Calculated properties

Q: What does r2SCAN give for ordered Sr0.5Ca0.5CrO4 (I-4m2)?
A: The in-plane (ab) hole effective mass is 4.3 m_0 and the m*_h,∥c is 10 m_0.

Q: What does r2SCAN give for CaVO(AsO4) (P21)?
A: The hole effective mass along the a axis is 0.51 m_0.

Q: What does r2SCAN+rVV10 give for Ge4Se3S (P-1)?
A: The effective hole mass along a direction tilted 4° from the normal to the a–b plane is 0.62 m_0, the m_h at 36° to [100] is 1.4 m_0 and the hole effective mass m_h* at 40° from the b* axis is 1.7 m_0.

Task: estimate the r2SCAN+rVV10 result for Ba3Sb2P (P-62m).
Answer: in-plane (ab) hole effective mass 1.2 m_0 and m*_h,∥c 0.46 m_0

Q: What does r2SCAN give for zinc selenate (ZnSeO4) (I-4)?
A: The in-plane (ab) hole effective mass is 6.1 m_0 and the m*_h,∥c is 7.0 m_0.

Task: estimate the r2SCAN result for RbV2SbO8 (C2/m).
Answer: hole effective mass along b 1.9 m_0 and hole mass 17° off [10−1] 4.0 m_0

Task: estimate the r2SCAN+rVV10 result for Ca8As5I (I-4).
Answer: in-plane (ab) hole effective mass 0.60 m_0 and m*_h,∥c 0.87 m_0

Q: What does r2SCAN+rVV10 give for MgZrSe3 (P21/m)?
A: The effective hole mass along a direction tilted 5° from the normal to the a–b plane is 0.25 m_0, the hole effective mass along b is 0.98 m_0 and the m_h at 5° to [100] is 1.2 m_0.

Task: estimate the r2SCAN result for Ca5Ga2As6 (Pbam).
Answer: m*_h,∥c 0.20 m_0, hole effective mass along b 1.2 m_0 and hole effective mass along the a axis 14 m_0

Q: What does r2SCAN+U give for Sr2HoMoO6 (P21/c)?
A: The effective hole mass along a direction tilted 16° from the normal to the a–b plane is 2.9 m_0, the hole effective mass along b is 6.6 m_0 and the m_h at 16° to [100] is 8.4 m_0.

Task: estimate the r2SCAN result for Ag2ZnF4 (Pbam).
Answer: hole effective mass along the a axis 2.3 m_0, m*_h,∥c 6.3 m_0 and hole effective mass along b 25 m_0

Q: What does r2SCAN give for Sr2AgF6 (P-1)?
A: The hole mass 6° off [101] is 3.8 m_0, the hole mass 6° off [110] is 10 m_0 and the hole mass 18° off [1−1−1] is 33 m_0.

Task: estimate the r2SCAN+rVV10 result for AgCuBr4 (C2/c).
Answer: hole effective mass along the a axis 0.52 m_0, hole effective mass along b 1.1 m_0 and hole effective mass perpendicular to the ab plane 27 m_0

Task: estimate the r2SCAN+rVV10 result for Tl3TmY2Te6 (C2/m).
Answer: hole effective mass perpendicular to the ab plane 0.16 m_0, hole effective mass along the a axis 0.27 m_0 and hole effective mass along b 0.27 m_0

Q: What does r2SCAN+rVV10 give for TlPb2YBr8 (P2/m)?
A: The hole effective mass along b is 0.49 m_0, the m*_h,∥c is 1.6 m_0 and the hole effective mass along the a axis is 3.6 m_0.

Task: estimate the r2SCAN result for TlSr2IO6 (R3).
Answer: in-plane (ab) hole effective mass 8.0 m_0 and m*_h,∥c 3.4 m_0

Q: What does r2SCAN+rVV10 give for BaLa2Te4 (Cmcm)?
A: The m*_h,∥c is 0.46 m_0, the hole effective mass along b is 2.3 m_0 and the hole effective mass along the a axis is 3.1 m_0.

Q: What does r2SCAN+U give for Ba4Cr2WMoO12 (R-3m)?
A: The in-plane (ab) hole effective mass is 1.6 m_0.

Q: What does r2SCAN give for Ra3In2MoO9 (P-3m1)?
A: The in-plane (ab) hole effective mass is 2.0 m_0.

Task: estimate the r2SCAN result for Tl2ZnSnF6 (R-3).
Answer: in-plane (ab) hole effective mass 1.5 m_0 and m*_h,∥c 2.1 m_0

Q: What does r2SCAN give for Ta2FePtSn2 (I-42d)?
A: The in-plane (ab) hole effective mass is 1.1 m_0 and the m*_h,∥c is 12 m_0.

Task: estimate the r2SCAN+rVV10 result for Sr2CaSnSe4 (P2/m).
Answer: effective hole mass along a direction tilted 12° from the normal to the a–b plane 0.43 m_0, hole effective mass along b 0.90 m_0 and m_h at 12° to [100] 1.8 m_0

Q: What does r2SCAN+U give for MnBO3 (R-3)?
A: The in-plane (ab) hole effective mass is 1.3 m_0 and the m*_h,∥c is 1.9 m_0.

Task: estimate the r2SCAN result for RbTlPtF6 (P312).
Answer: in-plane (ab) hole effective mass 13 m_0 and m*_h,∥c 11 m_0